Computed values

tetragonal CuSrSi2O6 in I4/m | r2SCAN meta-GGA | calculated density 3.78 g/cm³ | decomposition energy ΔE_d (compound minus competing phases) 31 meV/atom | cohesive energy 5.87 eV per atom
monoclinic CdTlO2Cl in C2/m | HSE06 hybrid DFT | V/N 18.4 Å3/atom
monoclinic BeMgSi2N4 in Pc | r2SCAN meta-GGA | magnetization M 0.00 μ_B/atom
Rb2CrBr2Cl2 in Cmce | r2SCAN+U | bulk modulus 18 GPa